## α-quartz-type BeF2, (0001) surface, 5.2 Å slab
r²SCAN results
ionization energy: 10.07 eV

## HfZrO4 (I41/a), (110) surface, 3.6 Å film
HSE06@PBE results
ionization energy: 7.26 eV